formula & space group & method & result \\
\hline
cubic Ta$_{6}$AlSn & Pm$\bar{3}$ & r²SCAN & average net Bader charge per Ta atom 0.13 e; average net Bader charge per Al atom 0.22 e; average net Bader charge per Sn atom -0.99 e \\
tetragonal Na$_{2}$PdIn$_{8}$ & P4/mmm & r²SCAN & average net Bader charge per Na atom 0.80 e; average net Bader charge per Pd atom -0.89 e; average net Bader charge per In atom -0.09 e \\
monoclinic SrHfS$_{3}$ & C2/m & r2SCAN+rVV10 & average net Bader charge per Sr atom 1.53 e; average net Bader charge per Hf atom 2.26 e; average net Bader charge per S atom -1.26 e \\
Ti4CN & P21/c & r²SCAN & average net Bader charge per Ti atom 1.11 e; average net Bader charge per C atom -2.42 e; average net Bader charge per N atom -2.04 e \\